First-principles data

Q: What does r2SCAN+SOC give for a neutral In vacancy (site 2 of 2) in In5Ga3Te8 [I4/mmm] (32-atom cell)?
A: The density of states within about 0.4 eV of the Fermi energy is 0.372 states/eV per atom.

Q: What does HSE03 give for Ga substituting for B in YNi3AuB [P-31m] (1 in 6)?
A: The density of states within about 0.4 eV of the Fermi energy is 0.364 states/eV per atom.

Task: estimate the r2SCAN meta-GGA result for a substitutional W impurity at the vanadium site (site 1 of 2) in TaNbV₂O₆ [R3] (1 in every 8 substituted).
Answer: density of states within about 0.4 eV of the Fermi energy 0.295 states/eV per atom, spin polarization near the Fermi level -10.16 %, net spin magnetisation per cell 15 Bohr magnetons and highest spin magnetic moment among all atomic sites 2.166 Bohr magnetons

Task: estimate the MS-PBEl result for a neutral Bi vacancy in Sc5Si2Bi [Fmmm] (32-atom cell).
Answer: density of states within about 0.4 eV of the Fermi energy 1.132 states/eV per atom

Q: What does DFT (PBEsol) give for Mg₆Pt₅Au [P2/m]?
A: The density of states within about 0.4 eV of the Fermi energy is 0.237 states/eV per atom.

Q: What does DFT-LDA give for a substitutional Mo impurity at the Mn site (site 1 of 2) in Mn₃Rh₂Se₈ [C2/m] (1 in every 6 substituted) (remark: not the ground state)?
A: The density of states within about 0.4 eV of the Fermi energy is 0.647 states/eV per atom, the spin polarization near the Fermi level is -19.48 %, the net spin magnetisation per cell is 18.65 Bohr magnetons and the highest spin magnetic moment among all atomic sites is 4.013 Bohr magnetons.

Q: What does HISS give for Co substituting for As in Ni5GaAs [P4/mmm] (1 in 4) (remark: doubtful: the cell isn't fully relaxed)?
A: The density of states within about 0.4 eV of the Fermi energy is 0.245 states/eV per atom, the spin polarization near the Fermi level is -6.45 %, the net spin magnetisation per cell is 8.336 Bohr magnetons and the highest spin magnetic moment among all atomic sites is 2.010 Bohr magnetons.

Task: estimate the HSE06 hybrid DFT result for Ti₂ZnN MAX phase.
Answer: density of states within about 0.4 eV of the Fermi energy 0.353 states/eV per atom